DFT results

crystal & space group & method & remark & excess enthalpy over a mechanical mixture of Cm Hg3SeTe2 and Cm Hg3STe2 [meV per atom] \\
\hline
Hg6SeSTe4 & Cm & SCAN & doubtful: it includes the strain energy of another functional's geometry & 0.619 \\